Calculated properties

crystal; symmetry; system; theory; work function [eV]
NbVZn4Ga2; P4/mmm; (113) surface; DFT (r2SCAN); 4.4
hexagonal AuBe₂; P6₃/mmc; (11-22) facet; DFT (r2SCAN); 5.0
tetragonal Ta₃Re; P4/mmm; (103) facet; DFT (r2SCAN); 4.4
hexagonal Zr₅Ge₃; P6₃/mcm; (11-22) facet; DFT (r2SCAN); 3.7
rhombohedral BaPt₂Au; R-3m; (01-18) facet; DFT (r2SCAN); 2.9
hexagonal ordered HfSe₀.₂₅S₀.₇₅; P-6m2; (11-20) facet; DFT (r2SCAN); 4.2
orthorhombic Sm₁₁Rh₄Hg₉; Cmmm; (110) facet; DFT (r2SCAN); 3.0
tetragonal Sr₃NbO₅; P4/mmm; (110) facet; r2SCAN+rVV10; 2.6
HfZrO; P21/c; (10-2) surface; DFT (r2SCAN); 3.6
tetragonal Sc₄Tc₂AlSi; P4/mmm; (112) facet; DFT (r2SCAN); 3.6
orthorhombic Ni₃Si₂; Pmmn; (102) facet, spin polarisation off; DFT (r2SCAN); 4.9
Hf4AsN4Br2; R-3m; (0001) surface; r2SCAN+D4; 5.6
cubic AgAl₃; Pm-3m; (221) facet; DFT (r2SCAN); 4.0
hexagonal Ta₅Ga₃C; P6₃/mcm; (10-10) facet; DFT (r2SCAN); 4.8
monoclinic Ba₄ZnGaN₄; C2/m; (11-2) facet; r2SCAN+rVV10; 1.9
rhombohedral Y₄NiRh₂Pd; R-3m; (11-23) facet, spin polarisation off; DFT (PBEsol); 3.2